{"compound": "a free-standing (100) film of 6 cation layers cut from polar orthorhombic (Pca21) Hf0.5Zr0.5O2", "system": "polar axis c, Hf and Zr in alternate planes, 1×2 cell, bare, doped with 1 Y for Hf and 1 interstitial H per 51 Å² cell, dopants in the outermost cation layer at the face with the lower vacuum level before doping", "method": "one-shot HSE06 on r²SCAN+rVV10 orbitals and geometries", "remark": "not checked against measurements; the doped film is only metastable", "E_sol relative to bixbyite Y2O3 and H2O (taken up) and monoclinic HfO2 (given off) [eV per Y]": -1.313}
{"compound": "amorphous InGaZnO4 (cooled at 3 K/ps)", "system": "Zn atom (bonded to 4 O; 2.66 Å from the defect) at an O vacancy (charge +2; the missing O was bonded to 1 In, 1 Ga and 1 Zn; nearest metals In at 2.1 Å, Ga at 2.4 Å, Zn at 2.7 Å, Ga at 3.6 Å and Ga at 3.7 Å)", "method": "r²SCAN", "remark": "not checked against measurements; a learned potential made the glass; includes a lasting rearrangement of the glass; without the cell's charged background, about 0.2 eV higher per unit of positive charge; with the core hole its sign may differ", "Zn 1s BE shift (initial state only) vs. mean Zn BE of the defect-free film [eV]": 0.28, "initial-state ΔBE(Zn 1s) vs. the same atom without the defect [eV]": 0.54}
{"compound": "aqueous SiF3-CH2Si(OH)3 + HF2⁻ reaction (Si-C bond broken, SiC or SiCO cluster model)", "system": "3 additional explicit water molecules, 1 M etchant, associative mechanism", "method": "ωB97M-V/SMD//B3LYP-D4", "remark": "this method missed its lab check", "electronic energy change from the isolated reactants to the product complex [kJ/mol]": -216.6}
{"compound": "2×1-reconstructed 3C-SiC(001) surface, otherwise fully H-terminated", "system": "reaction NH2* → NH* + H* (decomposition of an adsorbed fragment; the group's H moves to a surface Si atom that is bonded to its site) at the two atoms of one dimer (Si-NH2 and bare Si), A = 1.52 nm² per surface cell", "method": "rev-vdW-DF2//r²SCAN+rVV10", "remark": "r2SCAN+rVV10 missed its lab check on barriers; other bonds change too; the reference surface relaxed to a lower form", "reverse barrier [eV]": 0.55}
{"compound": "Ni at the (10-13)[1-210] symmetric tilt grain boundary in hcp Ru", "system": "one solute atom per 0.67 nm²", "method": "GGA-PBEsol", "remark": "only its sign in r2SCAN was checked against measurements", "solute-induced change in the work of separation per solute atom in the Rice-Wang model, solute staying where cleavage leaves it (negative = embrittling) [eV]": -0.27}
{"compound": "amorphous In-Ga-Zn-O (In:Ga:Zn = 10:1:1)", "system": "O atom (bonded to 2 In and 2 Zn; 2.93 Å from the defect) at an O vacancy (charge +2; the missing O was bonded to 2 In and 2 Zn; nearest metals Zn at 2.2 Å, In at 2.3 Å, In at 2.5 Å, Zn at 2.5 Å and In at 3.4 Å)", "method": "r²SCAN", "remark": "not checked against measurements; a learned potential made the glass; without the cell's charged background, about 0.2 eV higher per unit of positive charge; with the core hole its sign may differ", "O 1s BE shift (initial state only) vs. mean O BE of the defect-free film [eV]": -0.14, "initial-state ΔBE(O 1s) vs. the same atom without the defect [eV]": -0.06}
{"compound": "Pd2Si", "space_group": "P-62m", "system": "Mn migration by the vacancy mechanism, on Pd's site, paired with a vacancy of Pd", "method": "r²SCAN", "q_Bader(Mn) at the transition state [e]": 0.91, "m_Mn at the TS [μ_B]": 3.95, "saddle-point relaxation volume [Å³]": 5.0, "shortest Mn-Si interatomic distance at the saddle point [Å]": 2.67, "shortest Mn-Pd interatomic distance at the saddle point [Å]": 2.76}
{"compound": "reaction MoH2(cyclo[CCHCHCHCH])(Cp)* → MoH2(Cp)* + cyclo[CCHCHCHCH]* on Mo/N-terminated β-Mo2N(001)", "method": "r²SCAN+rVV10//rev-vdW-DF2", "remark": "this method puts whole depositions too far uphill; an adsorbate's ring lies on the surface, and has nearly left its metal", "reaction energy relative to isolated adsorbed species, without coadsorbate interactions [eV]": -0.32}
{"compound": "aluminum nitride (AlN)", "space_group": "P63mc", "system": "N vacancy at the perfect basal screw dislocation, Burgers vector 1/3⟨11-20⟩, line along ⟨11-20⟩, core structure: shuffle set, in the middle of a six-membered ring, one defect per 12.4 Å of line", "method": "HSE06 on r²SCAN geometries", "remark": "not checked against measurements", "+3/+2 charge-state transition energy in the bulk crystal, away from the dislocation, referenced to the bulk valence band edge [eV]": 0.89, "+2/+1 charge-state transition energy in the bulk crystal, away from the dislocation, referenced to the bulk valence band edge [eV]": 0.97, "+1/0 charge-state transition energy in the bulk crystal, away from the dislocation, referenced to the bulk valence band edge [eV]": 4.24, "0/-1 charge-state transition energy in the bulk crystal, away from the dislocation, referenced to the bulk valence band edge [eV]": 4.75, "-1/-2 charge-state transition energy in the bulk crystal, away from the dislocation, referenced to the bulk valence band edge [eV]": 5.41}
{"compound": "tetragonal strontium titanate", "system": "Os incorporated on the Ti sublattice, charge -1, spin 1/2, about C4h symmetry, nucleus: Ti with 6 O at 1.90 to 1.99 Å, 3.89 Å from the atom with the most spin, mean of 4 alike", "method": "r²SCAN on HSE06 geometries", "remark": "some of the distortion may be the host's own", "atomic spin population (Voronoi partitioning) [electrons]": 0.007}
{"compound": "clean Co(0001)", "system": "O atom (bonded to C, and to 3 Co of the surface) of intact adsorbed butanal, coverage 1.19 × 10¹⁴ cm⁻²", "method": "r²SCAN on r²SCAN+rVV10 geometries", "ground-state partial charge on O from Bader analysis [e]": -1.13, "Bader charge on O in the core-hole state, including the charge of the hole [e]": -0.75, "extra electrons in the adsorbate's Bader volumes with the core hole relative to the ground state (overestimate of charge transfer)": 0.77}
{"compound": "amorphous In-Ga-Zn-O (In:Ga:Zn = 2:1:1)", "system": "In atom (bonded to 6 O at 2.10 to 2.36 Å), no defects, quench #8", "method": "r²SCAN with semicore states", "remark": "such values missed their lab check, which had only other elements; a learned potential made the glass", "¹¹⁵In NMR quadrupolar coupling parameter C_Q [MHz]": 136}
{"compound": "amorphous GeSe", "system": "one N2 molecule, at one cell's lowest site, centred 3.34 Å from the nearest atom of the undisturbed glass, closest contact N to Ge 3.35 Å", "method": "rev-vdW-DF2 on r²SCAN+rVV10 geometries", "remark": "not checked against measurements; a learned potential made the glass", "E_sol (vs. free gas, < 0 if bound) [eV]": -0.21}
{"compound": "Si vacancy near the interface of SiO2 on the polar faces of 4H-SiC (model 3)", "system": "distance 5.8 Å into the 4H-SiC layer from interface 1, 4H-SiC Si-face (0001) / SiO2, site with 4 bonds to C", "method": "TASK", "remark": "one site in one model; the defect moves or rebonds away from this site; includes a wider rearrangement of the stack; the same calculation in HSE06 missed its lab check", "U_eff (q = +1) [eV]": 0.76, "U_eff (q = 0) [eV]": -0.76}
{"compound": "amorphous InGaO_x (In/Ga = 3/1)", "system": "In atom (bonded to 5 O; 3.84 Å from the defect) at interstitial H (charge -1; as a hydroxyl; nearest metals In at 2.4 Å, Ga at 2.6 Å, In at 2.6 Å, In at 2.7 Å and In at 2.8 Å)", "method": "r²SCAN", "remark": "not checked against measurements; a learned potential made the glass; it may ionize in a larger cell; metals trap two of the electrons, and in HSE06 such forms are almost never as stable as charge +1; without the cell's charged background, about 0.2 eV higher per unit of positive charge; with the core hole its sign may differ", "In 1s BE shift (initial state only) vs. mean In BE of the defect-free film [eV]": -0.05, "initial-state ΔBE(In 1s) vs. the same atom without the defect [eV]": 0.06}
{"compound": "Mn substituting for Ni at the coincidence interface of NiAl(110) with Ta-terminated WC-type TaN(0001)", "system": "areal solute density 1/1.51 nm⁻², commensurate 13:20 surface cells, θ = 16.1°, ε(TaN) = 1.5%, -0.6%", "method": "r²SCAN", "remark": "not checked against measurements; an idealized interface, with no sites tried inside the TaN; the host has moments that may be an artifact; the conductor would break within itself first", "free-surface segregation energy E_seg^FS (solute on the TaN fracture surface, referenced to a substitutional site in bulk NiAl, negative if bound) [eV]": -0.33}
{"compound": "single F adatom on uncoated InAs(110)", "method": "HSE06//r²SCAN+rVV10", "remark": "the same calculation in r2SCAN+rVV10 missed its lab check on barriers; the program warned about an electronic state", "lowest hopping diffusion barrier [eV]": 0.546}
{"compound": "a free-standing (-111) film of 6 cation layers cut from monoclinic (P21/c) ZrO2", "system": "bare, doped with 1 Mg for Zr and 1 O vacancy per 44 Å² cell, dopants in the outermost cation layer", "method": "PBEsol on r²SCAN+rVV10 geometries", "remark": "the same calculation in r2SCAN+rVV10 missed its lab check", "energy of segregation from the centre of the film (negative if favourable) [eV per Mg]": -1.580}
{"compound": "amorphous In-Ga oxide (In:Ga = 1:1)", "system": "O atom (bonded to 2 In and 1 Ga at 1.97 to 2.06 Å), defect-free, quenched sample 5", "method": "LAK on r²SCAN geometries", "remark": "such values missed their lab check; a learned potential made the glass", "C_Q(¹⁷O) [MHz]": 3.82}
{"compound": "aqueous-phase scission of the germanium–oxygen bond in Ge(OH)3-OGe(OH)3 (a molecular model for GeO2) by HF", "system": "2 additional explicit water molecules, 1 M etchant, associative mechanism", "method": "PBE0-D3(BJ)/SMD//B3LYP-D4", "remark": "this method missed its lab check; in ωB97M-V/SMD it lies below a neighboring minimum, so is no barrier from that side", "Gibbs energy ΔG of transition state 2 (transfer of hydrogen) relative to the infinitely separated reactants at 25 °C [kJ/mol]": 20.1}
{"compound": "diamond cubic silicon", "space_group": "Fd-3m", "system": "substitutional N impurity adjacent to Ni at an interstitial site, spin state with total moment 0 μB for defect charge +1 and 1 μB for defect charge 0, metastable form of the defect at charge 0", "method": "HISS", "remark": "a lower electronic state was found; such values missed their lab check", "FWHM at 0 K of the luminescence from electron capture by a centre of charge +1 [eV]": 0.14}
{"compound": "dissociation of adsorbed MoF6 into adsorbed MoF5 and F on CH3-precovered Mo(110) (3.6 CH3 per nm²)", "system": "in-plane cell area 1.12 nm²", "method": "rev-vdW-DF2", "remark": "this method missed its lab check on clean surfaces' barriers; it may split as it lands; the saddle is mainly another motion than the bond's breaking; further bonds break past the saddle", "energy barrier for the surface reaction from the adsorbed initial state [eV]": 0.58}
{"compound": "amorphous GaZnO_x (Ga/Zn = 5/1)", "system": "Ga atom (bonded to 4 O at 1.81 to 1.86 Å) (the highest in coupling of 3 such), no defects, quench #8", "method": "r²SCAN with semicore states", "remark": "such values missed their lab check; a learned potential made the glass", "⁷¹Ga C_Q [MHz]": 12.0}
{"compound": "gaseous YCl2(NHtBu)", "system": "name: (tert-butylamido)dichloroyttrium", "method": "binary-encounter-Bethe (BEB) theory on G0W0 levels//ωB97X-D3(BJ)", "remark": "not checked against measurements", "total electron ionization (EI) cross-section maximum [Å²]": 25.6, "electron energy at which the ionization cross section peaks [eV]": 70}
{"compound": "elementary step W(C2H5)Cl4* + H* → WCl4* + C2H6* on W(110)", "method": "r²SCAN+rVV10//rev-vdW-DF2", "remark": "this method puts whole depositions too far uphill", "reaction energy relative to isolated adsorbed species, without coadsorbate interactions [eV]": 0.27}
{"compound": "amorphous InZnO_x (In/Zn = 5/1)", "system": "In atom (with a share of the trapped electrons; neighbours O at 2.06, 2.22, 2.23 and 2.37 Å; nearest metal In at 2.93 Å; 1.95 Å from the defect) at an O vacancy holding one H (charge -1; as H on metal; the missing O was bonded to 3 In; nearest metals In at 1.7 Å, In at 1.9 Å, In at 2.3 Å, Zn at 3.0 Å and In at 3.8 Å)", "method": "r²SCAN ΔSCF", "remark": "not checked against measurements; a learned potential made the glass; it may ionize in a larger cell; metals trap two of the electrons, and in HSE06 such forms are almost never as stable as charge +1; without the cell's charged background, about 0.2 eV higher per unit of positive charge", "ΔE_B(In 3d) with respect to the pristine-film In average [eV]": -0.45}
{"compound": "defect complex of N_O and F near the interface of amorphous SiO2 on amorphous InGaZnO4", "system": "3.0 Å into the a-InGaZnO4 from interface 1", "method": "r²SCAN", "remark": "one site in one model; includes a wider rearrangement of the stack; an unsure charge correction; its depth differs with its charge; not checked against measurements", "ΔE_pass relative to F2 molecules, E_F at mid-gap of a-InGaZnO4 (negative = exothermic) [eV]": -2.96, "passivation reaction energy with HF as source and 1/2 H2 as by-product, E_F at mid-gap of amorphous InGaZnO4 (negative if exothermic) [eV]": -0.14}
{"compound": "clean (10-10)-oriented GaN surface", "system": "surface Ga atom (bonded to 3 N, and to N of the adsorbate; level with the adsorbate-free surface's top heavy atom; one of 2 alike) beside the adsorbed product of the step N2H4 → NHNH2* + H* (N2H4 dissociates at a bond to H), coverage 1.01 × 10¹⁴ cm⁻²", "method": "r²SCAN ΔSCF on r²SCAN+rVV10 geometries", "remark": "its lab check passed, but had no case like this; the product may have lower forms", "binding energy offset of the gallium 2p3/2 photoemission peak from the substrate's own peak [eV]": 0.23, "Ga 2p3/2 XPS shift due to initial-state effects, measured from the substrate's own peak [eV]": 0.06, "core-hole screening contribution to the Ga 2p3/2 BE shift relative to the substrate signal [eV]": 0.17}
{"compound": "ferroelectric orthorhombic hafnium oxide", "system": "vacant O site adjacent to H at an interstitial site, C1-symmetric defect at the 3-fold O site, q = -3", "method": "HSE06 at r²SCAN's lattice", "remark": "the structure may be metastable in r2SCAN", "mean separation of the defect's hydrogen atom from 2 neighbouring hafnium atoms [Å]": 1.901}
{"compound": "S at one outermost-plane N site of the N-terminated ε-TaN(10-11) slab", "method": "RPBE on rescaled rev-vdW-DF2 geometries", "remark": "the same calculation in rev-vdW-DF2 missed its lab check on pure metals", "substitution energy (S taken from gaseous H2S minus H2, N returned to gaseous NH3 minus 3/2 H2) [eV]": -0.98, "impurity segregation energy, E(this site) − E(same site type 4.8 Å deep) [eV]": -3.68}
{"compound": "α-AlF3(01-12) at its fivefold site", "system": "ligand transfer F* + TiCl4 → Cl* + TiFCl3, which hands Cl to a top Al atom (originally bonded to 5 F; already with 1 Cl in place of as many F), 1.92 nm² cell", "method": "rev-vdW-DF2//r²SCAN+rVV10", "remark": "not checked against measurements", "E_ads of the reactant prior to reaction (more negative = stronger binding) [eV]": -1.25}
{"compound": "AlSc", "space_group": "Pm-3m", "system": "Mo diffusing by the vacancy mechanism, occupying the Al lattice site, associated with a missing Al atom", "method": "r²SCAN", "q_Bader(Mo) at the transition state [e]": -2.11, "m_Mo at the TS [μ_B]": 0.22, "saddle-point relaxation volume [Å³]": 6.0, "shortest Mo-Al interatomic distance at the saddle point [Å]": 2.54, "shortest Mo-Sc interatomic distance at the saddle point [Å]": 2.68}